DFT results

1. Tl4CuO2I2 (space group Ibam): r2SCAN+rVV10 density ρ 7.65 g/cc, E_compound − E_competing phases 64 meV atom⁻¹, cohesive energy Ec 3.13 eV/atom
2. B2O3 (space group Fdd2): r2SCAN meta-GGA density ρ 2.15 g/cc, E_compound − E_competing phases 36 meV atom⁻¹, cohesive energy Ec 6.69 eV/atom [experiment: B2O3 (amorphous): density = 1812 kg/m³, or 1.812 g/cm³ (298 K); B2O3 (phase not stated): cohesive energy = 3145.7 kJ/mol (298.15 K, enthalpy of atomisation at 298 K)]